compound & system & theory & remark & ω$_{max}$ of H (harmonic) [1/cm] & Bader charge of H [e] \\
\hline
O vacancy filled by one H in amorphous In-Ga-Zn oxide, In:Ga:Zn atomic ratio 5:1:3 & charge -1, with H bonded to Zn at 1.66 Å, Zn at 1.77 Å, and 2.76 Å from the nearest O & r²SCAN & a learned potential made the glass; this method's wavenumbers just missed their lab check & 1528 & -0.49 \\
H_i in amorphous InGaZnO$_{4}$ generated with a cooling rate of 3 K/ps & charge -1, with H bonded to Ga at 1.65 Å, In at 2.17 Å, and 2.60 Å from the nearest O & r²SCAN & a learned potential made the glass; this method's wavenumbers just missed their lab check & 1558 & -0.47 \\
interstitial hydrogen in amorphous indium gallium zinc oxide (In:Ga:Zn = 4:1:1) & charge -1, with H bonded to Zn at 1.56 Å, In at 2.35 Å, and 2.66 Å from the nearest O & r²SCAN & a learned potential made the glass; this method's wavenumbers just missed their lab check & 1769 & -0.42 \\
interstitial H in amorphous In-Ga-Sn oxide (In:Ga:Sn = 4:1:1) & charge -1, with H bonded to In at 1.76 Å, In at 2.32 Å, and 2.26 Å from the nearest O & r²SCAN & a learned potential made the glass; this method's wavenumbers just missed their lab check & 1688 & -0.40 \\
an O vacancy holding one H in amorphous In-Zn oxide (In:Zn = 2:1) & charge +1, with H bonded to In at 1.79 Å, Zn at 1.81 Å, and 2.48 Å from the nearest O & r²SCAN & a learned potential made the glass; this method's wavenumbers just missed their lab check & 1568 & -0.40 \\
O vacancy filled by one H in amorphous In-Ga-Zn oxide, In:Ga:Zn atomic ratio 1:1:2 & charge +1, with H bonded to Zn at 1.67 Å, In at 2.04 Å, In at 2.40 Å, and 2.69 Å from the nearest O & r²SCAN & a learned potential made the glass; this method's wavenumbers just missed their lab check & 1439 & -0.47 \\
O vacancy filled by one H in amorphous In-Ga-Zn oxide, In:Ga:Zn atomic ratio 2:3:1 & charge -1, with H bonded to Ga at 1.62 Å, In at 2.27 Å, and 2.55 Å from the nearest O & r²SCAN & a learned potential made the glass; this method's wavenumbers just missed their lab check & 1615 & -0.48 \\
an O vacancy holding one H in amorphous In-Sn-Zn oxide (In:Sn:Zn = 3:1:2) & charge +1, with H bonded to In at 1.96 Å, In at 2.12 Å, and 2.62 Å from the nearest O & r²SCAN & a learned potential made the glass; this method's wavenumbers just missed their lab check & 1068 & -0.48 \\
O vacancy filled by one H in amorphous In-Ga-Zn oxide, In:Ga:Zn atomic ratio 2:1:3 & charge +1, with H bonded to Ga at 1.68 Å, Zn at 2.01 Å, and 2.77 Å from the nearest O & r²SCAN & a learned potential made the glass; this method's wavenumbers just missed their lab check & 1398 & -0.48 \\
interstitial H in amorphous Ga-Zn oxide (Ga:Zn = 1:1) & charge -1, with H bonded to Zn at 1.72 Å, Zn at 1.76 Å, and 2.52 Å from the nearest O & r²SCAN & a learned potential made the glass; this method's wavenumbers just missed their lab check & 1355 & -0.47 \\
H interstitial in amorphous In-Zn-O (In:Zn = 1:3) & charge -1, with H bonded to Zn at 1.71 Å, Zn at 1.76 Å, and 2.65 Å from the nearest O & r²SCAN & a learned potential made the glass; this method's wavenumbers just missed their lab check & 1311 & -0.45 \\
O vacancy filled by one H in amorphous In-Ga-Zn oxide, In:Ga:Zn atomic ratio 2:1:1 & charge +1, with H bonded to In at 1.97 Å, In at 2.11 Å, Zn at 2.16 Å, and 2.61 Å from the nearest O & r²SCAN & a learned potential made the glass; this method's wavenumbers just missed their lab check & 1111 & -0.49 \\
an O vacancy holding one H in amorphous In-Hf oxide (In:Hf = 5:1) & charge -1, with H bonded to In at 1.68 Å, In at 2.30 Å, and 2.17 Å from the nearest O & r²SCAN & a learned potential made the glass; this method's wavenumbers just missed their lab check & 1989 & -0.37 \\
O vacancy holding one H in amorphous Ga-Zn oxide (Ga:Zn = 1:5) & charge -1, with H bonded to Zn at 1.74 Å, Zn at 1.76 Å, and 2.64 Å from the nearest O & r²SCAN & a learned potential made the glass; this method's wavenumbers just missed their lab check & 1378 & -0.45 \\
H interstitial in amorphous In-Ga-O (In:Ga = 1:5) & charge -1, with H bonded to Ga at 1.52 Å, and 2.44 Å from the nearest O & r²SCAN & a learned potential made the glass; this method's wavenumbers just missed their lab check & 2084 & -0.36 \\
interstitial hydrogen in amorphous indium gallium zinc oxide (In:Ga:Zn = 1:2:1) & charge -1, with H bonded to Ga at 1.81 Å, In at 1.91 Å, and 2.46 Å from the nearest O & r²SCAN & a learned potential made the glass; this method's wavenumbers just missed their lab check & 1335 & -0.47 \\